orthorhombic HfO₂ (hafnium oxide) [Pca2₁, orthorhombic], F dopant on an O site paired with an Y dopant on a Hf site (F_O–Y_Hf), charge +1, spin 1/2, on the O site with 3 Hf at a mean 2.10 Å, about C1 symmetry, nucleus: Y with 6 O at 2.19 to 2.36 Å and 1 F at 2.20 Å, part of the defect, 2.36 Å from the atom with the most spin
functional: HSE06 hybrid DFT
remark: the electron may be partly the host's own; the isotropic part lacks core polarization
isotropic ⁸⁹Y hyperfine coupling a: 1.85 MHz
axial ⁸⁹Y hyperfine coupling b (A∥ = a + 2b): -0.52 MHz

monoclinic zirconia [P2₁/c, monoclinic], Ti dopant on a Zr site paired with an Y dopant on a Zr site (Ti_Zr–Y_Zr), charge 0, spin 1/2, about C1 symmetry, nucleus: Y with 7 O at 2.16 to 2.47 Å, part of the defect, 4.61 Å from the atom with the most spin
functional: DD-PBE0 on HSE06 geometries
remark: a lower, rearranged state exists; the isotropic part lacks core polarization
isotropic ⁸⁹Y hyperfine coupling a: -4.85 MHz
axial ⁸⁹Y hyperfine coupling b (A∥ = a + 2b): -1.15 MHz